| Formula | Symmetry | System | experiment | Theory | Remark | Result |
|---|---|---|---|---|---|---|
| ordered In0.8Al0.2As | Cm, no. 8 | - | - | DFT (PBE) | - | length of lattice vector a 7.444 Å; b-axis length 4.330 Å; cell length c 17.79 Å; density ρ 5.032 g cm⁻³; average nearest-neighbor distance 2.616 Å; mean bond length at the In site for 4-fold coordination 2.664 Å |
| Li4PH | C2/c, no. 15 | neutral Li vacancy, simulation box of 24 atoms | - | HSE06 hybrid DFT | doubtful | total magnetization of the cell 0.000 Bohr magnetons; maximum local spin moment 0.000 Bohr magnetons |
| rock-salt NaF | Fm-3m | Zn substituting for Na, 1 in 16 | undoped NaF (Fm-3m): band gap 11.0 eV | HSEsol | - | calculated largest Eg near the Fermi energy 5.604 eV; calculated HOMO-LUMO gap 1.145 eV; total magnetization of the cell 1 Bohr magnetons; maximum local spin moment 0.400 Bohr magnetons |
| Tl2ZnI3Cl | P21, no. 4 | - | - | DFT (PBE) | - | cell volume per atom 41.7 Å³/atom |